First-principles data

Compound	Symmetry	Case	Functional	Remark	Result
Na3 Se4 Ta1	I-43m	element: Na, temperature: 600, vacancies: 2	PET-MAD corrected by r2SCAN+rVV10, by classical dynamics	from a line fitted to a curved Arrhenius plot	activation energy for Na diffusion with 2% Na vacancies from MD with a DFT-corrected potential 0.13 eV
Cr3 Mn1 Na3 S8	R-3m	-	PET-OMat corrected by r2SCAN, by classical dynamics	-	activation energy for Na diffusion with 2% Na vacancies from MD with a DFT-corrected potential 0.58 eV; base-10 logarithm of the sodium tracer diffusivity D* (or its upper bound) at 600 K and 2% vacancies on the Na sublattice, by MD using a DFT-corrected machine-learning potential -7.08 cm²/s; log Na-ion conductivity (or upper bound) at 600 K with 2% Na vacancies -2.35 log₁₀ of S/cm